vanadium on Mo's site beside O on S's site in free-standing monolayer 2H-MoS2 by rev-vdW-DF2 (remark: not checked against measurements) → E_bind (neutral pair from neutral constituents, positive means attraction) 0.20 eV